First-principles data

Compound	Space group	Theory	Computed smallest valence-to-conduction band separation at the same k-point [eV]	Computed E_gap with SO coupling [eV]	D_calc [g/cm³]	Signed distance to the hull of all other phases (positive above) [meV atom⁻¹]
Al4C2SeS	I-4	HSE06 hybrid DFT	2.28	2.24	3.20	8